r2SCAN+rVV10 predicts that a gain peak (mostly the O-H stretch of weakly hydrogen-bonded OH bonded to Si; the highest in wavenumber of 3 such) in the infrared difference spectrum (after less before, reacting groups only, field normal to the surface, 20 cm-1 line width) of the step Hf-O-H* + TiCl4 → Hf-O-TiCl3* + HCl (earlier: HfCl4 binds at O-H and loses Cl as HCl, then H2O replaces the grafted group's Cl with OH, releasing HCl (three times)) on α-cristobalite SiO2(101) with 4.9 single silanols per nm² (1.6 nm² cell) (remark: not checked against measurements; the product may have lower forms) has an IR intensity increase ΔI per cell, as one line of the same peak height of 9.9 km/mol.